First-principles data

HSE06+D3(BJ) predicts that Hg substituting for Ga in In3GaSe4 (Pmm2) (1 in 4) (remark: doubtful: it includes the strain energy of another functional's geometry) has a substitutional energy of 1.51 eV.

PET-MAD-S 1.6+D3(BJ) (machine-learned potential) predicts that Fr3YLu2S6 (C2/m) has a vt (polycrystal) of 2.034 km s⁻¹ and a Debye temperature from elastic constants of 219.7 K.

HSEsol predicts that HgAg₂SiS₃Te (010) (Cm) (11.9-Å-thick slab) has an electron affinity χ of 4.45 eV.

HSE06 gives Sn₂BaTe₃ (010) (P-1) (20.9-Å-thick slab) (remark: doubtful: it includes the strain energy of another functional's geometry) a specific surface energy of 0.26 J/m^2.

HSE06 predicts that BiSc₅ (100) (Cmmm) (4.5-Å-thick slab) has a work function Φ of 3.30 eV.

BLYP predicts that S substituting for O (next to 1 Ca and 2 Sn) in K2CaSnO4 (P2/m) (1 in 16) has a computed maximum gap around the Fermi energy of 2.006 eV and a computed E_LUMO − E_HOMO of 2.006 eV.

GW (G0W0@r2SCAN) predicts that SnZrS₄ (Pmc2₁) has a computed Eg of 1.28 eV.

PET-MAD-S 1.6 (machine-learned potential) gives Ga₂CuLiSe₄ (I-42m) a single-crystal elastic constant C44 of 30.81 GPa and a ν (Hill average) of 0.296.

SevenNet-l3i5 (machine-learned potential) predicts that V6Mo5In (Immm) has a bulk elastic modulus of 242 GPa.

r2SCAN predicts that a slab model of the (010) surface of SiS₂ (roughly 12 angstroms thick) has a VBM depth below vacuum of 6.89 eV.

PBEsol predicts that Mo₂W₃V₃ (Immm) has an electronic density of states near the Fermi level (within about 0.2 eV) of 0.543 states/eV per atom.

DD-r2SCANH predicts that the point defect Sb(Si) in ZnAg₂SiTe₄ (I-4) (x_Sb = 20%) (remark: doubtful) has a computed maximum gap around the Fermi energy of 0.640 eV and a computed E_LUMO − E_HOMO of 0.640 eV.